First-principles data

According to r2SCAN+U, Gd2CuTiO6 [P-1] has a computed least direct gap of 2.11 eV.
At the HSE06 level, AgScS2 [I41/amd] shows a computed least direct gap of 2.50 eV.
At the HSE06 level, Na8CaPdSc4O12 [P-1] shows a computed least direct gap of 4.14 eV and a computed band gap with spin-orbit coupling of 4.04 eV.
At the HSE06 level, GaBP2 [I-42d] shows a computed least direct gap of 1.77 eV.
According to HSE06, TlBiO2 [P2/c] has a computed least direct gap of 2.01 eV.
At the HSE06 level, Ca3Bi2Te6 [R-3m] shows a computed least direct gap of 1.35 eV.
At the HSE06 level, KCuZnP4 [F222] shows a computed least direct gap of 1.07 eV, a density of 3.58 g/cm³ and an energy above competing phases of 49 meV/atom.
At the r2SCANh level, BeCN2 [I-42d] shows a computed least direct gap of 5.75 eV, a density of 2.17 g/cm³ and an energy above competing phases of 70 meV/atom.
According to HSE06, Mg3Bi2 [Ia-3] has a computed least direct gap of 1.02 eV.
At the HSE06 level, HgCd3As2I3 [Pbca] shows a computed least direct gap of 1.99 eV, a computed band gap with spin-orbit coupling of 1.96 eV, a density of 6.08 g/cm³ and an energy above competing phases of 8 meV/atom.
At the HSE06 level, Ba3CaMg5Bi6 [P31m] shows a computed least direct gap of 1.12 eV.
At the r²SCAN level, Zn2AsI [Pna21] shows a computed least direct gap of 1.82 eV.
At the HSE06 level, ordered BeGe0.4Si0.6N2 [P-4m2] shows a computed least direct gap of 4.65 eV, a computed band gap with spin-orbit coupling of 4.59 eV, a density of 4.01 g/cm³ and an energy above competing phases of 17 meV/atom.
At the HSE06 level, BaLa4Si3O13 [P63] shows a computed least direct gap of 6.46 eV.
According to HSE06, LiAlO2 [I41/amd] has a computed least direct gap of 8.32 eV.
At the HSE06 level, Cs2SnTe3 [P-1] shows a computed least direct gap of 1.99 eV, a computed band gap with spin-orbit coupling of 1.78 eV, a density of 4.20 g/cm³ and an energy above competing phases of -12 meV/atom.
According to r2SCAN+rVV10, Cd2SiTe4 [I-4] has a computed least direct gap of 1.47 eV.
According to HSE06, SnTa2O6 [C2/c] has a computed least direct gap of 3.09 eV.
According to HSE06, LaAuSn [F-43m] has a computed least direct gap of 0.84 eV.
According to HSE06, CsInTe2 [I4/mcm] has a computed least direct gap of 2.42 eV and a computed band gap with spin-orbit coupling of 1.62 eV. Measurements on it find a band gap of 2.16 eV.
According to HSE06, La2MgB2O7 [P-421m] has a computed least direct gap of 6.52 eV, a computed band gap with spin-orbit coupling of 6.48 eV, a density of 5.10 g/cm³ and an energy above competing phases of 48 meV/atom.
At the HSE06 level, KGaO2 [Pbca] shows a computed least direct gap of 4.95 eV.
At the HSE06 level, WB6O12 [R-3] shows a computed least direct gap of 4.86 eV.
According to HSE06, (ClF2)(PF6) [Pcca] has a computed least direct gap of 5.50 eV.
According to GGA-PBEsol, ThOs4As10P2 [C2/m] has a computed least direct gap of 0.59 eV.
According to HSE06, ZnAl2GeN4 [I-42m] has a computed least direct gap of 4.25 eV, a density of 4.75 g/cm³ and an energy above competing phases of 13 meV/atom.
According to HSE06, CsZnAl2As3 [P42/mmc] has a computed least direct gap of 1.21 eV.
According to HSEsol, ZnAl3As3S [Pmn21] has a computed least direct gap of 2.33 eV, a computed band gap with spin-orbit coupling of 2.29 eV, a density of 3.86 g/cm³ and an energy above competing phases of 35 meV/atom.
According to r²SCAN, Ca6La6ScGa6Al6Hf6SbO48 [P1] has a computed least direct gap of 3.37 eV.
At the HSE06+D3 level, XeF2 [I4/mmm] (non-spin-polarized) shows a computed least direct gap of 4.74 eV and a density of 4.30 g/cm³. In experiments on XeF2 (body-centred tetragonal, I4/mmm), the density is 4.32 g/cm³ (298 K).
At the HSE06 level, CaBiMgSbO6 [P21] shows a computed least direct gap of 4.84 eV, a density of 6.64 g/cm³ and an energy above competing phases of 27 meV/atom.
According to HSE06, Zn3Be2S5 [C2] has a computed least direct gap of 4.35 eV, a density of 3.56 g/cm³ and an energy above competing phases of 20 meV/atom.